orthorhombic Hf2Ta3C5(010) (space group Immm), d_slab = 4.5 Å by PBEsol => electron work function 3.3 eV
orthorhombic Pt3Ag (space group Cmmm), neutral vacancy on the silver sublattice (V_Ag), 32-atom supercell at +0.5% equibiaxial strain parallel to (110), Pt-rich growth conditions by r²SCAN+SOC (remark: doubtful: it includes the strain energy of another functional's geometry) => formation energy 0.8 eV
Ta2CAl (space group R-3m), (11-20) surface, 7.7 Å film by PBEsol => mean nearest-neighbour (NN) spacing 2.290 Å, vertical distance between the film's topmost and bottommost nuclei 6.182 Å, shortest interatomic distance 2.075 Å
cubic Li3Au (space group Fm-3m), neutral vacancy on the lithium sublattice (V_Li) (next to 8 Li), 32-atom supercell by PBE+D3 => mean density of states in a window of roughly ±0.4 eV centred on EF 0.322 states/eV per atom
Sn3GeTe4Se4, nanosheet by PET-OMat-S (machine-learned potential) => ΔEf -0.1 eV per atom
PbRuO3 (space group I4/mcm) by PBEsol => volumetric mass density 9.810 g/cm^3, mean nearest-neighbour (NN) spacing 2.094 Å, unit-cell parameter a 5.507 Å, c-axis lattice parameter 7.953 Å, mean Pb–neighbor distance (12 nearest neighbors) 2.784 Å
MoGeSi (space group I4mm) by PBEsol (remark: without LO-TO splitting) => highest phonon wavenumber at q = 0 (without LO–TO splitting) 362 1/cm
Sn2GeSi (space group R3m) by PBEsol (remark: doubtful) => G_Hill 31.60 GPa, E_Hill 80.17 GPa, elastic modulus C11 105.2 GPa, elastic modulus C12 38.19 GPa, elastic modulus C13 30.56 GPa, elastic modulus C33 110.1 GPa
triclinic Y2Sc2Si2O9F (space group P1), intermediate defect pair by HSE03 => calculated largest energy gap near the Fermi level 4.966 eV, calculated highest occupied to lowest unoccupied eigenvalue gap 0.508 eV, total magnetic moment per cell 2 μ_B, largest atomic spin magnetic moment 0.365 μ_B
quartz (silica) (space group P3221), (0001) slab, d_slab = 7.4 Å by MACE-MPA-0 (machine-learned potential) => γ_surf 2.2 J m-2; vs lab value: SiO2 (quartz, P3121): mean surface energy = 0.78 J/m² (powder)
orthorhombic WSnS4 (space group Pmma) by r²SCAN (remark: doubtful: it includes the strain energy of another functional's geometry) => ΔEf -0.3 eV per atom
tetragonal AlAs (aluminum arsenide) (space group I-4m2), neutral vacancy on the aluminum sublattice (V_Al), 32-atom supercell at +1.5% (001) epitaxial strain by PBE => average displacement of first-nearest-neighbor atoms away from the defect site -0.057 Å, displacement d_max of the most displaced host atom 0.064 Å
monoclinic RuNiSi2(001) (space group P21), d_slab = 9.1 Å by PBE (remark: doubtful: it includes the strain energy of another functional's geometry) => γ_surf 1.8 J m-2
tetragonal SnO2 (tin dioxide) (space group I4/m), (100) slab, d_slab = 16.2 Å by r²SCAN => CBM depth below vacuum 6.5 eV; vs lab value: SnO2 (P42/mnm): electron affinity = 4.8 eV
hexagonal WMoSe4 (space group P-6m2), neutral tungsten on the molybdenum site (W_Mo), +0.75% biaxial (0001) strain, 24-atom supercell, elemental reference states by LDA (remark: doubtful: it includes the strain energy of another functional's geometry) => formation energy 0.4 eV
Ta2C (tantalum hemicarbide), (10-10)-cut slab, about 11 Å thick, with molybdenum in place of the outermost tantalum by PBEsol => mean density of states in a window of roughly ±0.2 eV centred on EF 0.614 states/eV per atom
monoclinic Sc4YN5 (space group C2/m), nitrogen-site carbon (C_N) (next to 4 Sc and 2 Y), doped with 10% carbon by PBE => calculated highest occupied to lowest unoccupied eigenvalue gap 0.000 eV
orthorhombic Cr2TaNbO8 (space group Imm2) by PBE (remark: doubtful) => electron effective mass 1.02 m_e
HfTiGe2 (space group Amm2), (010) surface, 7.7 Å film by PBEsol => electron work function 3.9 eV
monoclinic In3Al3P4As2 (space group Cm) by PBEsol => volume per atom 24 Å^3/atom
orthorhombic LiSi2N3(110) (space group Cmc21), d_slab = 13.8 Å by PBEsol => ionisation energy 5.6 eV
ZnO (zinc oxide), (10-10)-cut slab, about 8 Å thick, with selenium in place of the outermost oxygen by PBEsol => calculated band gap 0.0 eV
Ac (actinium), (110)-cut slab, about 10 Å thick, with lanthanum in place of the outermost actinium by r²SCAN => mean density of states in a window of roughly ±0.2 eV centred on EF 1.722 states/eV per atom
bulk Janus 3R-MoSSe, nanosheet, 1L nanosheet by MACE-MPA-0+D3(BJ) (machine-learned potential) => ΔEf -0.7 eV per atom